{"compound": "WPtSe4", "system": "sheet", "method": "PBEsol", "ΔHf [eV per atom]": -0.18}
{"compound": "MoGeSi", "space_group": "I4mm, no. 107", "method": "PBE", "remark": "doubtful: it includes the strain energy of another functional's geometry", "ΔHf [eV per atom]": -0.28}
{"compound": "NaAlZr2O6 (sodium aluminum zirconium oxide)", "space_group": "P4/mmm, no. 123", "method": "PBEsol", "ΔHf [eV per atom]": -2.39}
{"compound": "Fe3CoNi2B6 (iron cobalt nickel boride)", "space_group": "Amm2, no. 38", "method": "MACE-MPA-0 (machine-learned potential)", "ΔHf [eV per atom]": -0.29}